First-principles data

Formula; Space group; Functional; Remark; ΔE_mix vs. I41/a CaWO₄ and I41/a ZnWO₄ [meV/atom]
CaZnW2O8; I-4; PET-OMat-S (machine-learned potential); doubtful: the cell and its end members may not have kept one structure; 37.44